Calculated properties

According to GGA-PBE, Y2InN3 (Immm) has a conduction-band effective mass of 0.37 m0.
At the PET-OMat-S (machine-learned potential) level, ordered Hf0.5Zr0.25Ti0.25O2 (Cm) (uniaxial strain ∥ [001]: -1.5%) shows a V/N of 13.6 Å3/atom.
At the GGA-PBEsol level, AuCu2AsS4 (P-42m) shows a ΔE_f of -0.10 eV atom⁻¹.
According to rigid-ion Morse (force field), ordered Sn0.25Ge0.5Si0.25O2 (Pm) (uniaxial strain ∥ [010]: -1.5%) has a strain energy of 2.588 meV per atom and a uniaxial normal stress (compression negative) of -5.723 GPa.